According to r2SCAN molecular dynamics, one impact of a neutral 25 eV Xe atom on bare silicon (100) with p(2×2) dimer buckling (perpendicular incidence, nominal impact point 0.1 Å from the topmost Si, incidence axis 0.10 Å from Si in the top layer and 1.82 Å from Si 1.4 Å below that layer, T_s = 0 K, depth zero at the host's topmost atom and increasing into the bulk) (remark: one trajectory, not a mean) has a kinetic energy of the projectile at t = 1.3 fs of 25.00 eV, a kinetic energy of the projectile at t = 11.6 fs of 24.89 eV, a kinetic energy of the projectile at t = 22.4 fs of 24.29 eV, a kinetic energy of the projectile at t = 33.4 fs of 22.58 eV, a kinetic energy of the projectile at t = 45.1 fs of 17.64 eV and a kinetic energy of the projectile at t = 47.6 fs of 16.07 eV.